DFT results

At the hybrid DFT (HSE06) level, a barium–aluminum defect pair (BaHf–AlHf) in monoclinic HfO2 (remark: the host may rearrange around Al_Hf–Ba_Hf(-1); the host may rearrange around Ba_Hf(0)) shows an Eb ((Al_Hf–Ba_Hf)′ from Al_Hf′ + Ba_Hf^{×}, energy released on pairing) of 2.05 eV.
At the hybrid DFT (HSE06) level, a copper–magnesium defect pair (Cu_i–Mg_Al) in alpha-Al2O3 (remark: Mg_Al–Cu_i can rearrange into a lower defect) shows an Eb (Fermi energy at mid-gap, energy released on pairing) of 0.66 eV and an Eb (neutral defects, energy released on pairing) of 7.68 eV.